DFT results

Formula	Symmetry	Method	Result	expt.
ordered Cs0.5Na0.5AcO2	R3m	DFT (r2SCAN)	density 6.62 g/cm³; energy above competing phases 42 meV/atom; cohesive energy 5.25 eV/atom	-
Li2InPb	Fm-3m	DFT (PBEsol)	density 6.92 g/cm³; states at Fermi level 0.29 per eV per atom	-
KNbWO6	P2	DFT (r2SCAN)	density 5.61 g/cm³; energy above competing phases -9 meV/atom; cohesive energy 6.19 eV/atom	-
LaAlN2	P4/nmm	DFT (r2SCAN)	density 6.09 g/cm³; energy above competing phases 105 meV/atom; cohesive energy 5.76 eV/atom	-
LiCaF3	R3c	DFT (r2SCAN)	density 3.02 g/cm³; cohesive energy 5.00 eV/atom	-
carbon dioxide	Pa-3	DFT (r2SCAN)	density 1.68 g/cm³; energy above competing phases -216 meV/atom; cohesive energy 5.80 eV/atom	density = 1.594 g/cm³ (solid, 173 K)
ZrO(C4O4)	P4/m	r2SCAN+rVV10	density 2.49 g/cm³; energy above competing phases 375 meV/atom; cohesive energy 6.49 eV/atom	-
BeZnSn2Sb4	I-4	DFT (r2SCAN)	density 5.55 g/cm³; energy above competing phases 3 meV/atom; cohesive energy 2.80 eV/atom	-
InTi4N3	P63/mmc	DFT (PBEsol)	density 6.25 g/cm³; states at Fermi level 0.25 per eV per atom	-
Th3Be2Ge3H	P-62m	DFT (r2SCAN)	density 8.68 g/cm³; energy above competing phases -6 meV/atom; cohesive energy 5.09 eV/atom; states at Fermi level 0.32 per eV per atom	-
ZnAlSbSe	Pmn21	r2SCAN+rVV10	density 4.74 g/cm³; energy above competing phases 19 meV/atom; cohesive energy 3.25 eV/atom	-
CsGaH4	F-43m	DFT (r2SCAN)	density 2.80 g/cm³; energy above competing phases 14 meV/atom; cohesive energy 2.41 eV/atom	-
cesium hafnium chloride	P-3m1	DFT (r2SCAN)	density 3.88 g/cm³; energy above competing phases 11 meV/atom; cohesive energy 4.06 eV/atom	Cs2HfCl6 (Fm-3m): density = 3.9 g/cm³ (single crystal)
niobium phosphide	P-6m2	DFT (r2SCAN)	density 6.42 g/cm³; energy above competing phases 11 meV/atom; cohesive energy 6.01 eV/atom; states at Fermi level 0.19 per eV per atom	NbP (β, I41md): density = 6.48 g/cm³
TiWS5	Pmn21	r2SCAN+rVV10	density 4.91 g/cm³; cohesive energy 5.12 eV/atom	-
TlTaS3	Pnma	vdW-DF3-opt2	density 6.98 g/cm³; energy above competing phases -12 meV/atom	-
Lu2PI2	P-3m1	r2SCAN+rVV10	density 7.37 g/cm³; energy above competing phases -99 meV/atom; cohesive energy 4.77 eV/atom; states at Fermi level 0.25 per eV per atom	-
KIrSe2	R-3m	DFT (r2SCAN)	density 7.06 g/cm³; energy above competing phases -12 meV/atom; cohesive energy 4.03 eV/atom	-
Li2CoAlO4	C2/m	r2SCAN+U	density 4.26 g/cm³; energy above competing phases -1 meV/atom	-
Cs2SrCl4	I-42d	r2SCAN+rVV10	density 3.62 g/cm³; energy above competing phases 68 meV/atom; cohesive energy 3.79 eV/atom	-
K2CuNbS4	Fddd	r2SCAN+rVV10	density 2.94 g/cm³; energy above competing phases -5 meV/atom; cohesive energy 4.36 eV/atom	-
NaLiWO4	Cc	DFT (r2SCAN)	density 4.26 g/cm³; energy above competing phases 26 meV/atom; cohesive energy 5.50 eV/atom	-
CsRu2P2	I4/mmm	DFT (r2SCAN)	density 5.74 g/cm³; energy above competing phases -94 meV/atom; cohesive energy 4.75 eV/atom; states at Fermi level 0.45 per eV per atom	-
CrVO4-type titanium(III) phosphate	-	r2SCAN+rVV10	density 3.60 g/cm³; energy above competing phases 16 meV/atom; cohesive energy 6.14 eV/atom	-